Calculated properties

| formula | space group | case | theory | computed lowest dipole-allowed excitonic transition energy (using the G_0W_0 gap) [eV] |
|---|---|---|---|---|
| Ba3In2O5Cl2 | I2_13 | gap: G0W0 | the Bethe-Salpeter equation (on r²SCAN's bands, from G0W0's gap) | 4.44 |
| KGe3TaO9 | P-6c2 | gap: G0W0 | the Bethe-Salpeter equation (on r²SCAN's bands, from G0W0's gap) | 5.43 |
| LiPHF5 | P-1 | gap: G0W0 | the Bethe-Salpeter equation (on r²SCAN's bands, from G0W0's gap) | 10.33 |
| (NF3)(BrF5) | Cm | gap: G0W0 | the Bethe-Salpeter equation (on r²SCAN's bands, from G0W0's gap) | 5.38 |